Calculated properties

Formula; Space group; Case; Method; Remark; Result
diamond cubic silicon; -; arsenic–zinc complex (As(Si)–Zn(Si)), in its lowest form at each charge; DD-r2SCAN; -; "Ω_rel at q = 0 3.9 Å³; (dE_f/dε_∥)_min over orientations, (001) biaxial strain, tension positive, q = 0 -61 meV/%; largest (most positive or least negative) strain derivative of the formation energy among defect orientations, (001) biaxial tension, q = 0 -16 meV/%; lowest slope of formation energy vs. tensile strain among defect orientations, uniaxial stress along [110], charge 0 -45 meV/%; dE_f/dε for uniaxial stress ∥ [110] (ε > 0 in tension, q = 0, max. over orientations) 19 meV/%"
3C-silicon carbide; F-43m, #216; silicon-site beryllium, in its lowest form at each charge; DD-r2SCAN; not checked against measurements; "V_rel (q = -2, EF = VBM) -0.1 Å³; V_rel (q = -2, EF = CBM) 0.5 Å³; sensitivity of the defect formation energy to biaxial tensile strain in the (001) plane, charge state -2, electron chemical potential at the VBM 3 meV/%; formation energy change per unit tensile strain under [110] uniaxial stress, q = -2, EF at the valence band maximum 2 meV/%"